FeRhPd2 [No. 123], magnetic configuration: parallel | r²SCAN | magnetization M 1.25 μ_B/atom
USbBi [No. 129] | HSE06 | magnetization M 0.00 μ_B/atom
TaMnRhPt [No. 47], UUD spin structure | r²SCAN | magnetization M 0.27 μ_B/atom
Sc5CoGa4 [P4/mmm], -3% biaxial strain in the (001) plane, other dimensions held | LDA | magnetization M 0.03 μ_B/atom
CoPd3 [No. 59], at the lattice parameters of CoNi3 | PBEsol | magnetization M 0.73 μ_B/atom [experiment: unstrained CoPd3 (phase not stated): saturation moment per atom = 0.85 μB (extrapolated to 0 K and infinite field, magnetic induction)]
MoPt2S4Te2 [No. 12] | HSE06 | magnetization M 0.22 μ_B/atom
ErIrSi3 [No. 107], +0.8% strain applied along the [001] axis | PBEsol | magnetization M 0.50 μ_B/atom
La2MnRu3As4 [No. 115] | PBEsol | magnetization M 0.26 μ_B/atom
EuOBr [No. 129], +0.8% strain applied along the [001] axis | MGGAC | magnetization M 2.00 μ_B/atom
MnCo2In [No. 225] | PBEsol | magnetization M 1.07 μ_B/atom
SrOsF6 [No. 166] | LDA | magnetization M 0.25 μ_B/atom
NiCuPt [Imma], at 4.5 GPa | HSE03 | magnetization M 0.24 μ_B/atom
VNi2Te6 [C2/m], at 3 GPa | rVV10 | magnetization M 0.19 μ_B/atom
chi-WCo3 | PBEsol | magnetization M 0.19 μ_B/atom
TiFeO3 [No. 221] | v2-sregTM (remark: doubtful) | magnetization M 0.06 μ_B/atom
Ca2Co2Cu [No. 71], UUD spin structure | N12 | magnetization M 0.09 μ_B/atom